First-principles data

LAK on r2SCAN geometries predicts that a Zn atom (bonded to 4 O; 3.47 Å from the defect) at interstitial H (charge +1; as a hydroxyl; nearest metals Zn at 2.3 Å, Ga at 2.4 Å, Zn at 2.8 Å, Zn at 2.9 Å and Zn at 3.1 Å) in a-InGaZnO4 (low density, 5.53 g/cc) (remark: such values missed their lab check; a learned potential made the glass) has a quadrupole coupling C_Q of ⁶⁷Zn of -18.5 MHz.
r2SCAN+rVV10 predicts that the reaction O-H* + MoO2Cl2 → O-MoO2Cl* + HCl at a full inhibitor layer of (dimethylamino)trimethylsilane (bound by SiMe3(NMe2) + H* → SiC3H9* + C2H7N; 0.7 per nm²) on methylated amorphous SiO2 (a model of SiOCH), with 2.8 Si-CH3 and 1.4 OH per nm² (1.45 nm² cell) (remark: one patch of a glass that a learned potential made; the slab may have a lower form) has a reacting H-Cl distance at the transition state of 1.46 Å, a reacting Mo-O distance at the transition state of 2.01 Å, a reacting O-H distance at the transition state of 1.32 Å and a reacting Mo-Cl distance at the transition state of 2.78 Å.